lanthanum- and tungsten-doped TiO2 anatase (2 La and 1 W in place of titanium in 16 formula units), lowest arrangement found, stress-free, space group P1; r²SCAN+rVV10 (remark: not checked against measurements); average bond length at the Ti sites 1.936 angstrom; effective number of nearest neighbors around Ti 5.6; average bond length at the W sites 1.889 angstrom; effective number of nearest neighbors around W 5.6; average bond length at the La sites 2.331 angstrom; effective number of nearest neighbors around La 5.6